First-principles data

- amorphous In-Zn-O with In:Zn = 1:1, In atom (neighbours O at 2.07, 2.08, 2.12, 2.14 and 2.18 Å; nearest metal Zn at 3.00 Å; 4.43 Å from the defect) at an O vacancy holding one H (charge 0; as H on metal; the missing O was bonded to 2 In and 1 Zn; nearest metals Zn at 1.9 Å, In at 2.1 Å, In at 2.9 Å, In at 3.2 Å and In at 3.4 Å): LAK on r²SCAN geometries (remark: a learned potential made the glass; it may ionize in a larger cell; this form is never the stable one in HSE06) l = 0 component of the spin population in the atom's PAW augmentation sphere 0.004 electrons, p contribution to the atom's net spin in its projector augmented-wave (PAW) sphere 0.003 electrons, d spin density integrated over the atom's PAW sphere 0.001 electrons
- amorphous In-Ga-Zn oxide (In:Ga:Zn = 2:3:1), O atom (neighbours Ga at 1.89 Å (which has 4 O), Zn at 1.98 Å (4 O), In at 2.13 Å (4 O), Ga at 2.18 Å (5 O); 3.51 Å from the defect) at an O vacancy holding one H (charge 0; as H on metal; the missing O was bonded to 2 In and 2 Ga; nearest metals Ga at 2.0 Å, In at 2.1 Å, Ga at 2.2 Å, In at 2.2 Å and Zn at 3.4 Å): DFT (r2SCAN) (remark: a learned potential made the glass; it may ionize in a larger cell; this form is never the stable one in HSE06) l = 0 component of the spin population in the atom's PAW augmentation sphere 0.009 electrons, p contribution to the atom's net spin in its projector augmented-wave (PAW) sphere 0.044 electrons
- amorphous InGaZnO4, O atom (neighbours Ga at 1.90 Å (which has 4 O), Zn at 2.00 Å (4 O), Zn at 2.06 Å (3 O), Zn at 2.10 Å (4 O); 3.1 Å from the defect) at an O vacancy holding one H (charge 0; as H on metal; the missing O was bonded to 3 In and 1 Zn; nearest metals Zn at 1.8 Å, In at 1.9 Å, In at 2.3 Å, In at 2.3 Å and Ga at 3.5 Å): HSE06 on r²SCAN geometries (remark: a learned potential made the glass; it may ionize in a larger cell; this form is never the stable one in HSE06) l = 0 component of the spin population in the atom's PAW augmentation sphere 0.008 electrons, p contribution to the atom's net spin in its projector augmented-wave (PAW) sphere 0.022 electrons
- amorphous In-Ga-O with In:Ga = 2:1, In atom (neighbours O at 2.12, 2.14, 2.17, 2.23, 2.23 and 2.43 Å; nearest metal Ga at 3.13 Å; 4.7 Å from the defect) at an O vacancy (charge +1; the missing O was bonded to 2 In and 1 Ga; nearest metals Ga at 1.8 Å, In at 2.1 Å, In at 2.3 Å, In at 3.2 Å and Ga at 3.3 Å): DFT (r2SCAN) (remark: a learned potential made the glass; the structure isn't a minimum in HSE06; it may ionize in a larger cell; this form is never the stable one in HSE06) l = 0 component of the spin population in the atom's PAW augmentation sphere 0.005 electrons, p contribution to the atom's net spin in its projector augmented-wave (PAW) sphere 0.001 electrons, d spin density integrated over the atom's PAW sphere 0.000 electrons
- amorphous In-Ga oxide (In:Ga = 1:1), In atom (neighbours O at 2.06, 2.10, 2.16, 2.22 and 2.29 Å; nearest metal Ga at 2.84 Å; 2.72 Å from the defect) at an O vacancy holding one H (charge 0; as H on metal; the missing O was bonded to 3 In and 1 Ga; nearest metals Ga at 1.7 Å, In at 2.2 Å, In at 2.7 Å, In at 2.8 Å and Ga at 3.5 Å): DFT (r2SCAN) (remark: a learned potential made the glass; this form is never the stable one in HSE06) l = 0 component of the spin population in the atom's PAW augmentation sphere 0.023 electrons, p contribution to the atom's net spin in its projector augmented-wave (PAW) sphere 0.023 electrons, d spin density integrated over the atom's PAW sphere 0.012 electrons
- amorphous Ga-Zn-O with Ga:Zn = 5:1, Ga atom (neighbours O at 1.79, 1.84, 1.86 and 1.90 Å; nearest metal Ga at 3.00 Å; 4.54 Å from the defect) at an O vacancy holding one H (charge 0; as H on metal; the missing O was bonded to 2 Ga and 1 Zn; nearest metals Ga at 1.6 Å, Ga at 1.9 Å, Zn at 2.3 Å, Ga at 3.0 Å and Ga at 3.3 Å): DFT (r2SCAN) (remark: a learned potential made the glass; this form is never the stable one in HSE06) l = 0 component of the spin population in the atom's PAW augmentation sphere 0.004 electrons, p contribution to the atom's net spin in its projector augmented-wave (PAW) sphere 0.004 electrons, d spin density integrated over the atom's PAW sphere 0.000 electrons
- amorphous phase of In-Ga-Zn-O with 1:2:1 cation stoichiometry, O atom (neighbours Ga at 1.86 Å (which has 3 O), Ga at 1.99 Å (6 O), In at 2.11 Å (6 O), In at 2.57 Å (5 O); 2.87 Å from the defect) at an O vacancy with one H 2.0 Å away (charge 0; as H on metal; the missing O was bonded to 2 Ga and 1 Zn; the metals nearest to the vacant site are Ga at 1.6 Å, Zn at 2.1 Å, Ga at 2.3 Å, Ga at 3.1 Å and Zn at 3.1 Å): LAK on r²SCAN geometries (remark: a learned potential made the glass; this form is never the stable one in HSE06) l = 0 component of the spin population in the atom's PAW augmentation sphere 0.005 electrons, p contribution to the atom's net spin in its projector augmented-wave (PAW) sphere 0.060 electrons
- amorphous In-Ga-Zn oxide (In:Ga:Zn = 1:3:6), In atom (neighbours O at 2.08, 2.21, 2.23, 2.24, 2.25 and 2.25 Å; nearest metal Zn at 3.08 Å; 5.99 Å from the defect) at an O vacancy holding one H (charge 0; as H on metal; the missing O was bonded to 1 In, 1 Ga and 2 Zn; nearest metals Ga at 1.9 Å, Zn at 2.0 Å, Zn at 2.3 Å, In at 2.8 Å and Ga at 3.6 Å): LAK on r²SCAN geometries (remark: a learned potential made the glass; it may ionize in a larger cell; this form is never the stable one in HSE06) l = 0 component of the spin population in the atom's PAW augmentation sphere 0.001 electrons, p contribution to the atom's net spin in its projector augmented-wave (PAW) sphere 0.000 electrons, d spin density integrated over the atom's PAW sphere 0.000 electrons
- amorphous Ga-Zn-O with Ga:Zn = 1:5, Zn atom (neighbours O at 1.89, 1.94 and 1.98 Å; nearest metal Zn at 2.65 Å; 1.91 Å from the defect) at an O vacancy holding one H (charge 0; as H on metal; the missing O was bonded to 4 Zn; nearest metals Zn at 1.9 Å, Zn at 2.0 Å, Zn at 2.1 Å, Zn at 2.4 Å and Zn at 3.6 Å): HSE06 on r²SCAN geometries (remark: a learned potential made the glass; this form is never the stable one in HSE06) l = 0 component of the spin population in the atom's PAW augmentation sphere 0.042 electrons, p contribution to the atom's net spin in its projector augmented-wave (PAW) sphere 0.051 electrons, d spin density integrated over the atom's PAW sphere 0.013 electrons
- amorphous In-Ga oxide (In:Ga = 1:2), H atom (neighbours Ga at 1.63 Å (which has 3 O), In at 2.27 Å (5 O); nearest O at 2.63 and 2.65 Å) at an O vacancy holding one H (charge 0; as H on metal; the missing O was bonded to 3 Ga; nearest metals Ga at 1.6 Å, Ga at 1.9 Å, Ga at 2.3 Å, In at 3.3 Å and In at 3.7 Å): LAK on r²SCAN geometries (remark: a learned potential made the glass; it may ionize in a larger cell; this form is never the stable one in HSE06) l = 0 component of the spin population in the atom's PAW augmentation sphere 0.042 electrons
- non-crystalline Ga2O3, Ga atom (neighbours O at 1.86, 1.91, 1.91 and 1.92 Å; nearest metal Ga at 2.82 Å; 1.78 Å from the defect) at an O vacancy with one H 2.9 Å away (charge 0; as H on metal; the missing O was bonded to 3 Ga; the metals nearest to the vacant site are Ga at 1.4 Å, Ga at 1.8 Å, Ga at 2.6 Å, Ga at 3.4 Å and Ga at 3.5 Å): DFT (r2SCAN) (remark: a learned potential made the glass; this form is never the stable one in HSE06) l = 0 component of the spin population in the atom's PAW augmentation sphere 0.018 electrons, p contribution to the atom's net spin in its projector augmented-wave (PAW) sphere 0.033 electrons, d spin density integrated over the atom's PAW sphere 0.020 electrons
- amorphous In-Zn-O with In:Zn = 5:1, In atom (neighbours O at 2.04, 2.06, 2.09 and 2.28 Å; nearest metal Zn at 3.19 Å; 1.94 Å from the defect) at an O vacancy with one H 2.3 Å away (charge 0; as H on metal; the missing O was bonded to 3 In; the metals nearest to the vacant site are In at 1.9 Å, In at 2.1 Å, In at 2.2 Å, In at 2.9 Å and In at 3.3 Å): HSE06 on r²SCAN geometries (remark: a learned potential made the glass; it may ionize in a larger cell; this form is never the stable one in HSE06) l = 0 component of the spin population in the atom's PAW augmentation sphere 0.046 electrons, p contribution to the atom's net spin in its projector augmented-wave (PAW) sphere 0.034 electrons, d spin density integrated over the atom's PAW sphere 0.011 electrons
- amorphous phase of In-Ga-Zn-O with 5:1:3 cation stoichiometry, Zn atom (neighbours O at 1.91, 1.98, 1.99 and 2.32 Å; nearest metal Ga at 2.91 Å; 4.74 Å from the defect) at an O vacancy with one H 2.4 Å away (charge 0; as H on metal; the missing O was bonded to 2 In, 1 Ga and 1 Zn; the metals nearest to the vacant site are In at 2.0 Å, In at 2.0 Å, In at 2.6 Å, In at 3.3 Å and Ga at 3.5 Å): LAK on r²SCAN geometries (remark: a learned potential made the glass; the structure isn't a minimum in HSE06; it may ionize in a larger cell; this form is never the stable one in HSE06) l = 0 component of the spin population in the atom's PAW augmentation sphere 0.009 electrons, p contribution to the atom's net spin in its projector augmented-wave (PAW) sphere 0.004 electrons, d spin density integrated over the atom's PAW sphere -0.001 electrons
- amorphous Ga-Zn-O with Ga:Zn = 1:2, H atom (neighbours Zn at 1.65 Å (which has 3 O), Zn at 1.71 Å (3 O); nearest O at 2.91 and 2.96 Å) at an O vacancy holding one H (charge 0; as H on metal; the missing O was bonded to 1 Ga and 2 Zn; nearest metals Zn at 1.7 Å, Ga at 1.9 Å, Zn at 2.3 Å, Zn at 3.2 Å and Zn at 3.4 Å): DFT (r2SCAN) (remark: a learned potential made the glass; it may ionize in a larger cell; this form is never the stable one in HSE06) l = 0 component of the spin population in the atom's PAW augmentation sphere 0.041 electrons
- amorphous phase of In-Ga-Zn-O with 1:1:2 cation stoichiometry, In atom (neighbours O at 2.02, 2.11, 2.20, 2.26 and 2.28 Å; nearest metal Zn at 2.96 Å; 2.24 Å from the defect) at an O vacancy with one H 2.1 Å away (charge 0; as H on metal; the missing O was bonded to 1 In, 1 Ga and 2 Zn; the metals nearest to the vacant site are Zn at 1.6 Å, Zn at 1.9 Å, In at 2.2 Å, Ga at 3.0 Å and Ga at 3.5 Å): LAK on r²SCAN geometries (remark: a learned potential made the glass; it may ionize in a larger cell; this form is never the stable one in HSE06) l = 0 component of the spin population in the atom's PAW augmentation sphere 0.004 electrons, p contribution to the atom's net spin in its projector augmented-wave (PAW) sphere 0.009 electrons, d spin density integrated over the atom's PAW sphere 0.008 electrons
- amorphous In-Zn oxide (In:Zn = 1:3), O atom (neighbours Zn at 1.91 Å (which has 4 O), Zn at 1.96 Å (4 O), In at 2.07 Å (4 O); 4.51 Å from the defect) at an O vacancy holding one H (charge 0; as H on metal; the missing O was bonded to 2 In and 2 Zn; nearest metals In at 2.0 Å, Zn at 2.1 Å, Zn at 2.3 Å, In at 2.6 Å and Zn at 2.7 Å): LAK on r²SCAN geometries (remark: a learned potential made the glass; it may ionize in a larger cell; this form is never the stable one in HSE06) l = 0 component of the spin population in the atom's PAW augmentation sphere 0.006 electrons, p contribution to the atom's net spin in its projector augmented-wave (PAW) sphere 0.063 electrons
- amorphous In-Ga-Zn oxide (In:Ga:Zn = 1:1:4), Zn atom (neighbours O at 1.95, 1.97, 2.04 and 2.05 Å; nearest metal Zn at 2.84 Å; 6.15 Å from the defect) at an O vacancy holding one H (charge 0; as H on metal; the missing O was bonded to 1 In and 2 Zn; nearest metals Zn at 1.8 Å, Zn at 1.9 Å, In at 2.5 Å, Zn at 2.8 Å and In at 3.0 Å): LAK on r²SCAN geometries (remark: a learned potential made the glass; this form is never the stable one in HSE06) l = 0 component of the spin population in the atom's PAW augmentation sphere 0.002 electrons, p contribution to the atom's net spin in its projector augmented-wave (PAW) sphere 0.002 electrons, d spin density integrated over the atom's PAW sphere 0.001 electrons
- amorphous Ga-Zn-O with Ga:Zn = 1:1, Ga atom (neighbours O at 1.85, 1.89 and 1.93 Å; H at 2.03 Å; nearest metal Zn at 2.95 Å; 1.92 Å from the defect) with the most spin in its sphere at an O vacancy holding one H (charge 0; as H on metal; the missing O was bonded to 3 Ga; nearest metals Ga at 1.9 Å, Ga at 2.0 Å, Ga at 2.4 Å, Zn at 2.9 Å and Zn at 3.4 Å): LAK on r²SCAN geometries (remark: a learned potential made the glass; it may ionize in a larger cell; this form is never the stable one in HSE06) l = 0 component of the spin population in the atom's PAW augmentation sphere 0.173 electrons, p contribution to the atom's net spin in its projector augmented-wave (PAW) sphere 0.097 electrons, d spin density integrated over the atom's PAW sphere -0.005 electrons
- amorphous phase of In-Ga-Zn-O with 1:3:2 cation stoichiometry, In atom (neighbours O at 2.10, 2.19, 2.20 and 2.51 Å; nearest metal Zn at 2.97 Å; 2.39 Å from the defect) with the most spin in its sphere at an O vacancy holding one H (charge 0; as H on metal; the missing O was bonded to 1 In and 2 Ga; nearest metals Ga at 1.8 Å, Ga at 2.0 Å, In at 2.4 Å, Zn at 3.3 Å and In at 3.6 Å): LAK on r²SCAN geometries (remark: a learned potential made the glass; this form is never the stable one in HSE06) l = 0 component of the spin population in the atom's PAW augmentation sphere 0.212 electrons, p contribution to the atom's net spin in its projector augmented-wave (PAW) sphere 0.080 electrons, d spin density integrated over the atom's PAW sphere 0.001 electrons
- amorphous phase of In-Ga-Zn-O with 3:1:1 cation stoichiometry, In atom (neighbours O at 2.05, 2.21 and 2.24 Å; H at 1.85 Å; nearest metal Ga at 3.03 Å; 1.69 Å from the defect) at an O vacancy with one H 2.2 Å away (charge 0; as H on metal; the missing O was bonded to 2 In and 1 Ga; the metals nearest to the vacant site are In at 1.7 Å, Ga at 1.9 Å, In at 2.9 Å, Zn at 3.2 Å and In at 3.4 Å): DFT (r2SCAN) (remark: a learned potential made the glass; it may ionize in a larger cell; this form is never the stable one in HSE06) l = 0 component of the spin population in the atom's PAW augmentation sphere 0.035 electrons, p contribution to the atom's net spin in its projector augmented-wave (PAW) sphere 0.036 electrons, d spin density integrated over the atom's PAW sphere 0.014 electrons
- amorphous In-Zn oxide (In:Zn = 1:5), In atom (neighbours O at 2.06, 2.14, 2.14 and 2.27 Å; H at 1.81 Å; nearest metal Zn at 3.00 Å; 1.81 Å from the defect) at an O vacancy holding one H (charge 0; as H on metal; the missing O was bonded to 3 In; nearest metals In at 2.1 Å, In at 2.2 Å, In at 2.8 Å, In at 3.5 Å and Zn at 3.6 Å): LAK on r²SCAN geometries (remark: a learned potential made the glass; it may ionize in a larger cell; this form is never the stable one in HSE06) l = 0 component of the spin population in the atom's PAW augmentation sphere -0.002 electrons, p contribution to the atom's net spin in its projector augmented-wave (PAW) sphere 0.003 electrons, d spin density integrated over the atom's PAW sphere 0.003 electrons
- amorphous In-Zn-O with In:Zn = 2:1, H atom (neighbours Zn at 1.72 Å (which has 3 O), In at 1.87 Å (3 O); nearest O at 2.65 and 2.77 Å) at an O vacancy with one H 3.3 Å away (charge 0; as H on metal; the missing O was bonded to 1 In and 2 Zn; the metals nearest to the vacant site are In at 2.0 Å, In at 2.0 Å, In at 2.6 Å, In at 2.7 Å and In at 3.8 Å): DFT (r2SCAN) (remark: a learned potential made the glass; it may ionize in a larger cell; this form is never the stable one in HSE06) l = 0 component of the spin population in the atom's PAW augmentation sphere 0.031 electrons
- amorphous In-Ga-Zn oxide (In:Ga:Zn = 4:2:3), In atom (neighbours O at 2.11, 2.13, 2.14, 2.15 and 2.18 Å; nearest metal Zn at 3.11 Å; 7.48 Å from the defect) at an O vacancy holding one H (charge 0; as H on metal; the missing O was bonded to 2 In and 1 Zn; nearest metals Zn at 1.8 Å, In at 1.8 Å, In at 3.3 Å, Ga at 3.5 Å and In at 3.5 Å): DFT (r2SCAN) (remark: a learned potential made the glass; it may ionize in a larger cell; this form is never the stable one in HSE06) l = 0 component of the spin population in the atom's PAW augmentation sphere 0.004 electrons, p contribution to the atom's net spin in its projector augmented-wave (PAW) sphere 0.002 electrons, d spin density integrated over the atom's PAW sphere 0.000 electrons
- amorphous phase of In-Ga-Zn-O with 1:4:1 cation stoichiometry, Ga atom (neighbours O at 1.85, 1.88 and 1.89 Å; H at 1.60 Å; nearest metal In at 3.04 Å; 1.6 Å from the defect) at an O vacancy holding one H (charge 0; as H on metal; the missing O was bonded to 2 Ga and 1 Zn; nearest metals Ga at 1.8 Å, Ga at 1.9 Å, Zn at 2.1 Å, Zn at 3.5 Å and In at 3.7 Å): LAK on r²SCAN geometries (remark: a learned potential made the glass; it may ionize in a larger cell; this form is never the stable one in HSE06) l = 0 component of the spin population in the atom's PAW augmentation sphere 0.067 electrons, p contribution to the atom's net spin in its projector augmented-wave (PAW) sphere 0.051 electrons, d spin density integrated over the atom's PAW sphere 0.000 electrons